{"compound": "Mn3ZnCr8O16", "space_group": "C222", "method": "PBE+U", "computed band gap on the k-point mesh, which may exceed the true gap (0 if below 0.1 eV) [eV]": 2.74}
{"compound": "FeReO5", "space_group": "P4/n", "method": "r2SCAN meta-GGA", "computed band gap on the k-point mesh, which may exceed the true gap (0 if below 0.1 eV) [eV]": 0.81}
{"compound": "BaLaFe4O7", "space_group": "P6_3mc", "method": "PBE+U", "computed band gap on the k-point mesh, which may exceed the true gap (0 if below 0.1 eV) [eV]": 1.79}
{"compound": "Cr4GeO8", "space_group": "C2/m", "method": "r2SCAN meta-GGA", "computed band gap on the k-point mesh, which may exceed the true gap (0 if below 0.1 eV) [eV]": 0.00}
{"compound": "SrLaFe2O5", "space_group": "Pmc2_1", "method": "r2SCAN meta-GGA", "computed band gap on the k-point mesh, which may exceed the true gap (0 if below 0.1 eV) [eV]": 0.28}
{"compound": "La4Co2Sn5", "space_group": "C2/m", "method": "DFT (PBE)", "computed band gap on the k-point mesh, which may exceed the true gap (0 if below 0.1 eV) [eV]": 0.00}
{"compound": "AgFeCrF6", "space_group": "P4_2nm", "method": "r2SCAN meta-GGA", "computed band gap on the k-point mesh, which may exceed the true gap (0 if below 0.1 eV) [eV]": 0.60}
{"compound": "NaLiFe2F7", "space_group": "Imma", "method": "PBE+U", "computed band gap on the k-point mesh, which may exceed the true gap (0 if below 0.1 eV) [eV]": 1.61}
{"compound": "HgMn4V3O12", "space_group": "R-3", "method": "PBE+U", "computed band gap on the k-point mesh, which may exceed the true gap (0 if below 0.1 eV) [eV]": 0.00}
{"compound": "Ba4V6MoO16", "space_group": "Fmm2", "method": "PBE+U", "computed band gap on the k-point mesh, which may exceed the true gap (0 if below 0.1 eV) [eV]": 1.38}
{"compound": "NaPdFeF6", "space_group": "P4_2nm", "method": "r2SCAN meta-GGA", "computed band gap on the k-point mesh, which may exceed the true gap (0 if below 0.1 eV) [eV]": 2.03}
{"compound": "CoTeO4", "space_group": "P2_1/c", "method": "r2SCAN meta-GGA", "computed band gap on the k-point mesh, which may exceed the true gap (0 if below 0.1 eV) [eV]": 0.23}
{"compound": "Mn12Ni9Tl2P6", "space_group": "Fm-3m", "method": "DFT (PBE)", "computed band gap on the k-point mesh, which may exceed the true gap (0 if below 0.1 eV) [eV]": 0.00}
{"compound": "ErMn2BSi", "space_group": "Cmcm", "method": "DFT (PBE)", "remark": "4f levels left out", "computed band gap on the k-point mesh, which may exceed the true gap (0 if below 0.1 eV) [eV]": 0.00}
{"compound": "Mn3Ni4AgO12", "space_group": "R-3", "method": "PBE+U", "computed band gap on the k-point mesh, which may exceed the true gap (0 if below 0.1 eV) [eV]": 0.00}
{"compound": "ErV4Cr4Fe4", "space_group": "I4/mmm", "method": "DFT (PBE)", "remark": "4f levels left out", "computed band gap on the k-point mesh, which may exceed the true gap (0 if below 0.1 eV) [eV]": 0.00}
{"compound": "Ba2HoVTe5", "space_group": "Cmc21", "method": "DFT (PBE)", "remark": "4f levels left out", "computed band gap on the k-point mesh, which may exceed the true gap (0 if below 0.1 eV) [eV]": 0.00}
{"compound": "Cr3NiAl2C", "space_group": "Fd-3m", "method": "DFT (PBE)", "computed band gap on the k-point mesh, which may exceed the true gap (0 if below 0.1 eV) [eV]": 0.00}
{"compound": "SrCaMn4O8", "space_group": "Immm", "method": "r2SCAN meta-GGA", "computed band gap on the k-point mesh, which may exceed the true gap (0 if below 0.1 eV) [eV]": 0.39}
{"compound": "Tl2NiSi2O6", "space_group": "Fdd2", "method": "PBE+U", "computed band gap on the k-point mesh, which may exceed the true gap (0 if below 0.1 eV) [eV]": 3.10}
{"compound": "NdCo9Si2", "space_group": "I4_1/amd", "method": "DFT (PBE)", "remark": "4f levels left out", "computed band gap on the k-point mesh, which may exceed the true gap (0 if below 0.1 eV) [eV]": 0.00}
{"compound": "Li3Co3OF7", "space_group": "Cm", "method": "r2SCAN meta-GGA", "computed band gap on the k-point mesh, which may exceed the true gap (0 if below 0.1 eV) [eV]": 1.60}
{"compound": "NaLiMn4O8", "space_group": "Pmmn", "method": "PBE+U", "computed band gap on the k-point mesh, which may exceed the true gap (0 if below 0.1 eV) [eV]": 0.43}
{"compound": "RbK2VF7", "space_group": "P4/mbm", "method": "PBE+U", "computed band gap on the k-point mesh, which may exceed the true gap (0 if below 0.1 eV) [eV]": 1.96}
{"compound": "Pb5Ti3Mn2O15", "space_group": "Pmm2", "method": "r2SCAN meta-GGA", "computed band gap on the k-point mesh, which may exceed the true gap (0 if below 0.1 eV) [eV]": 0.00}
{"compound": "La2OsCo3", "space_group": "P6_3/mmc", "method": "DFT (PBE)", "computed band gap on the k-point mesh, which may exceed the true gap (0 if below 0.1 eV) [eV]": 0.00}
{"compound": "RbVO2F2", "space_group": "Pnma", "method": "PBE+U", "computed band gap on the k-point mesh, which may exceed the true gap (0 if below 0.1 eV) [eV]": 3.56}
{"compound": "CrSeO5", "space_group": "P4/n", "method": "r2SCAN meta-GGA", "computed band gap on the k-point mesh, which may exceed the true gap (0 if below 0.1 eV) [eV]": 0.00}
{"compound": "EuPd2Si", "space_group": "Pnma", "method": "PBE+U", "computed band gap on the k-point mesh, which may exceed the true gap (0 if below 0.1 eV) [eV]": 0.00}
{"compound": "KCo2O3", "space_group": "R-3m", "method": "r2SCAN meta-GGA", "computed band gap on the k-point mesh, which may exceed the true gap (0 if below 0.1 eV) [eV]": 0.18}
{"compound": "Fe2MoO6", "space_group": "P4_2/mnm", "method": "r2SCAN meta-GGA", "computed band gap on the k-point mesh, which may exceed the true gap (0 if below 0.1 eV) [eV]": 1.31}
{"compound": "Rb2Fe2Ge2O7", "space_group": "Cm", "method": "PBE+U", "computed band gap on the k-point mesh, which may exceed the true gap (0 if below 0.1 eV) [eV]": 1.80}